Simulation summary

At the r2SCAN+rVV10 level, CaBi2O4 in C2/m shows a shear elastic modulus of 32 GPa and a Young's modulus E of 81 GPa.
According to r²SCAN, a (0001)-oriented rhombohedral LiZrTiTaC2S2 surface in R-3m has an E_surf of 0.74 J m⁻².
At the r²SCAN level, rhombohedral ScSnO2 in R-3m shows a ΔE_f of -2.64 eV atom⁻¹.
According to HSE, tetragonal Tl2Zn3Se4 in P-4m2 has a calculated bandgap of 1.25 eV.